## amorphous InGaZnO4 (cooled at 3 K/ps), Ga atom (bonded to 5 O; 2.94 Å from the defect) at an O vacancy holding one H (charge +1; as H on metal; the missing O was bonded to 3 In; nearest metals In at 1.9 Å, In at 2.2 Å, In at 2.3 Å, Ga at 2.9 Å and Ga at 3.5 Å)
DFT-r2SCAN results
remark: such values missed their lab check; a learned potential made the glass
⁷¹Ga quadrupolar coupling constant C_Q: -9.2 MHz
EFG asymmetry parameter η: 0.77

## amorphous Ga2O3, Ga atom (bonded to 4 O; to 5 O without the defect; 2.36 Å from the defect) at an O vacancy (charge +2; the missing O was bonded to 4 Ga; nearest metals Ga at 2.1 Å, Ga at 2.2 Å, Ga at 2.3 Å, Ga at 2.4 Å and Ga at 3.3 Å)
LAK on r²SCAN geometries results
remark: such values missed their lab check; a learned potential made the glass
⁷¹Ga quadrupolar coupling constant C_Q: 18.0 MHz